{"formula": "AgAlTe2", "sg": "I-42d", "xc": "the Wannier-Mott model (on r²SCAN's masses and permittivity)", "remark": "by the Wannier-Mott model", "calculated binding energy of the exciton that the optical gap counts [eV]": 0.02}